Computed values

* orthorhombic magnesium aluminum chromium oxide (Mg<sub>14</sub>AlCrO<sub>16</sub>) (Pmmm, orthorhombic): r2SCAN+U formation energy relative to the convex hull 114 meV per atom, crystal density 3.71 g/cc